Simulation summary

Formula, Symmetry, System, Functional, Remark, Result, lab value
K2CN2, C2/m, -, RPA@r²SCAN, -, formation energy from the elements -0.52 eV/atom, -
cobalt palladium silicide CoPdSi2, Pmc2_1, in the unit cell of IrPdSi2, HISS, -, calculated band-gap energy 0.00 eV, -
InHBrI, R3m, in the unit cell of YHBrI, LDA, without LO-TO splitting, highest Γ-point phonon frequency 777 cm^-1, -
In4Al2As3Sb3, P3m1, -, r2SCAN, without LO-TO splitting, highest Γ-point phonon frequency 344 cm^-1, -
intermetallic Sc3Ni2Zn, P4/mmm, -, vdW-DF-cx, -, calculated band-gap energy 0.00 eV, -
scandium sulfide Sc3S2, R-3m, "uniaxially strained by +2.4% along [0001], zero transverse strain", r2SCAN, -, average distance from each atom to its closest neighbor 2.609 angstrom; minimum first-shell coordination distance d_min of S 2.600 angstrom; largest S–ligand distance in the first coordination shell 2.623 angstrom, -
Cd3Mg3Se5Te, P3m1, -, PBEsol, -, formation energy from the elements -0.82 eV/atom, -
intermetallic SrMgCuZn, R3m, -, PBEsol, -, Debye temperature from elastic constants 233.8 K, -
calcium indium sulfide Ca2In2S5, P-3m1, ε_biax = -1.6% in the (0001) plane, PET-MAD-S 1.6+D3(BJ) (machine-learned potential), -, lowest zone-center optical phonon frequency (negative if imaginary) 24.49 cm^-1, -
Al2GeSe, I-42d, ε_biax = +2% in the (001) plane, HSE06, -, calculated band-gap energy 1.88 eV, -
sodium platinum selenide NaPt2Se3, R-3m, -, LDA, -, formation energy from the elements -0.54 eV/atom, -
TaV2Ru, F-43m, -, HSEsol, -, calculated band-gap energy 0.00 eV, -
K2Sn2Se5O, P1, -, MACE-MPA-0 (machine-learned potential), -, volume per atom 31.8 Å³/atom, -
KNaIn2I2Br2, P2/m, -, HSE06, -, ρ 3.777 g/cm3; average distance from each atom to its closest neighbor 3.321 angstrom; unit-cell parameter a 8.336 angstrom; b-axis lattice constant 4.709 angstrom; cell length c 8.424 angstrom; cell angle beta (conventional cell) 110.3 °, -
NbTaSi2C4, P3m1, -2.4% [11-20] uniaxial strain, PBEsol, -, volume per atom 12.0 Å³/atom, -
α-SnS, -, -, PBEsol on HSE06 bands with spin–orbit coupling, -, "electron mobility (directional average, 300 K) 207.5 cm²/(V s)", "electron mobility = 8.3 cm²/(V s) (polycrystal, n-type, grain-boundary scattering present)"
Nb, Fddd, ε_biax = +1.5% in the (010) plane, r2SCAN, doubtful, E(ε) − E(0) 4.482 meV/atom, -
HfV2Mn3, P4/mmm, -, SevenNet-0 (machine-learned potential), -, maximum phonon frequency at Γ (simulation cell) 269.8 cm^-1, -
CsIrS2, R-3m, -, WC, -, volume per atom 21.7 Å³/atom, -
Be2Mg2STe3, P-4m2, -, MACE-MPA-0 (machine-learned potential), -, Hill-averaged shear modulus GH 12.79 GPa; VRH-averaged elastic modulus E 35.26 GPa; elastic stiffness coefficient c11 76.11 GPa; elastic stiffness coefficient c12 19.95 GPa; elastic stiffness coefficient c13 42.08 GPa; elastic stiffness coefficient c33 85.85 GPa, -
intermetallic VAu, P2/m, -, r2SCAN, -, volume per atom 15.1 Å³/atom, -
Mg2BN2Br, C2/c, under 8 GPa, LDA, -, direction-averaged optical dielectric constant 3.977; static refractive index n(0) averaged over directions 1.994, -
BaAlAs2O8, P-3m1, -, HSE06, -, calculated band-gap energy 0.00 eV, -
BaSiO3, P2_12_12_1, -, WC, doubtful: it includes the strain energy of another functional's geometry, formation energy from the elements -3.14 eV/atom, formation enthalpy = -1623.6 kJ/mol (298 K)
aluminum boride Al2B, P-3m1, -, PET-OMat-S (machine-learned potential), -, volume per atom 12.8 Å³/atom, -
VC, Cmcm, -, PBEsol, -, lowest zone-center optical phonon frequency (negative if imaginary) -402.2 cm^-1, -
NaAlPH, P6_3mc, -, r2SCAN, -, static relative permittivity 9.3, -
Pb4SSe2Te, R3m, under 6 GPa, GFN1-xTB (tight binding), -, lowest zone-center optical phonon frequency (negative if imaginary) 45.94 cm^-1, -
SnCdHgZnS4, Pm, -, r2SCAN, without LO-TO splitting, highest Γ-point phonon frequency 319 cm^-1, -
Pb5Se3Te2, Immm, -, PET-OMat-S (machine-learned potential), without LO-TO splitting, highest Γ-point phonon frequency 135 cm^-1, -
Ga3Al2N2Sb3, R3m, -, SevenNet-l3i5 (machine-learned potential), without LO-TO splitting, highest Γ-point phonon frequency 533 cm^-1, -
intermetallic HfRh2Ni, P4/mmm, -, HSE12, -, calculated band-gap energy 0.00 eV, -